Simulation summary

Task: estimate the ωB97X-D3(BJ) result for SiF₄ + SiH₂Cl₂ → SiHCl₂SiF₃ + HF (silylation, gas phase).
Answer: first reactant's reacting Si–F bond length 1.57 Å, Mayer bond order (MBO) of the reactive Si–F bond in the first reactant 1.20, first reactant's Hirshfeld charge on silicon 0.69 e, second reactant's reacting H–Si bond length 1.47 Å and H–Si Mayer bond order in the second reactant (reacting bond) 0.94

Task: estimate the ωB97X-D3(BJ) result for the gas-phase protolysis SiHF3 + H2 → SiH2F2 + HF.
Answer: first reactant's reacting Si–F bond length 1.58 Å, Mayer bond order (MBO) of the reactive Si–F bond in the first reactant 1.16, first reactant's Hirshfeld charge on silicon 0.61 e, r_H–H (reacting bond, reactant 2) 0.76 Å and Mayer bond order of the reacting H–H bond in the second reactant 1.00

Task: estimate the ωB97X-D3(BJ) result for the gas-phase insertion pathway from SiF₄ + SiF₂ to SiF₃SiF₃.
Answer: internuclear distance R(Si-F) of the ruptured bond in the reaction product 3.23 Å, MBO of the broken Si–F bond in the product 0.00, Si-Si distance (new bond in the product) 2.32 Å, Si-Si Mayer bond order (new bond in the product) 0.91, length of the newly formed Si–F bond in the product 1.58 Å and MBO(Si–F) for the new bond in the product 1.18

Q: What does ωB97X-D3(BJ) give for the product complex of the gas-phase ligand exchange InF3 + SiH2Cl2 → InHF2 + SiHCl2F (singlet)?
A: The Si-F internuclear distance for the bond formed in going from reactants to products is 1.63 Å and the Mayer bond index of the Si-F bond that the reaction creates is 0.92.

Q: What does ωB97X-D3(BJ) give for the exit-channel complex of the gas-phase TiHF₃ + SiH₄ → TiH₂F₂ + SiH₃F ligand exchange (spin-zero state)?
A: The Si-F internuclear distance for the bond formed in going from reactants to products is 1.66 Å and the Mayer bond index of the Si-F bond that the reaction creates is 0.82.